Computed values

With HSE06 hybrid DFT, we obtain for In on Hf's site next to In on Hf's site in monoclinic HfO2 in P21/c (charge -1, spin 1/2, about C1 symmetry, nucleus: O with 1 Hf at 2.12 Å and 2 In at 2.19 to 2.27 Å, with the most spin) (remark: this charge is never the stable one) a ¹⁷O A-tensor eigenvalue of smallest magnitude of 81.0 MHz, an intermediate-magnitude principal value of the ¹⁷O hyperfine tensor of 81.5 MHz, a largest-magnitude principal value of the ¹⁷O hyperfine tensor of -298 MHz and a core-polarization contribution to the ¹⁷O isotropic hyperfine coupling constant of 108 MHz. With BEEF-vdW on rescaled rev-vdW-DF2 geometries, we obtain for substitutional Ga replacing one N atom at a depth of 2.1 Å beneath the TiN(100) surface (remark: the same calculation in rev-vdW-DF2 missed its lab check on pure metals; run without spin, though it may be magnetic) a Ga-for-N substitution energy relative to gas-phase GaH₃ less 3/2 H₂ (Ga source) and gas-phase NH₃ less 3/2 H₂ (N sink) of 4.81 eV and a segregation energy E_seg with respect to the same type of site at a depth of 4.3 Å (negative if this site is favoured) of -0.29 eV.